Computed values

Task: estimate the scalar-relativistic r²SCAN result for an isolated pair of neutral Be and Au atoms (lowest electronic state found, head-on collision, by centre-of-mass energy) (remark: not checked against measurements).
Answer: apsis of the collision at 1000 eV 0.3968 Å and apsis of the collision at 3000 eV 0.254 Å

Q: What does HSE06 on r²SCAN geometries give for an O atom (bonded to 2 Ga and 1 Zn; 2.91 Å from the defect) at an O vacancy (charge 0; the missing O was bonded to 2 Ga and 1 Zn; nearest metals Ga at 1.4 Å, Ga at 1.6 Å, Zn at 1.7 Å, Zn at 3.3 Å and Zn at 3.4 Å) in non-crystalline Ga-Zn oxide of metal composition Ga:Zn = 1:5 (remark: such values missed their lab check; a learned potential made the glass)?
A: The electric quadrupole coupling constant C_Q of the O-17 nucleus is 5.74 MHz.